PBEsol barriers and modes in the five-frequency model run on Sb solute in Ag under −1.4 GPa at T = 400 °C (remark: positive pressure is hydrostatic tension) finished: log10 of the solute's D in cm²/s = -14.52
PBEsol barriers and modes in the five-frequency model run on Sb solute in Cu under −0.5 GPa at T = 800 °C (remark: positive pressure is hydrostatic tension) finished: log10 of the solute's D in cm²/s = -10.13